DFT results

| Compound | Space group | Case | Method | Remark | Result |
|---|---|---|---|---|---|
| Ti₂PbBaO₆ | Amm2, No. 38 | - | PBEsol | - | unit cell dimension a 3.914 Å; b 7.848 Å; cell parameter along the c axis 8.218 Å |
| In2AlPAs2 | P3m1 | neutral In-on-As antisite (site 2 of 4), 48-atom cell | mBEEF | doubtful | net μ_spin per cell 0.218 μ_B; highest spin moment of any atom 0.032 μ_B |